Simulation summary

crystal, space group, method, remark, alloy formation enthalpy from the R3m parent compounds CsGeI3 and KGeI3 [meV per atom]
Cs1 Ge2 I6 K1, "R3m, #160", DFT-r2SCAN, doubtful: the cell and its end members may not have kept one structure, 1.254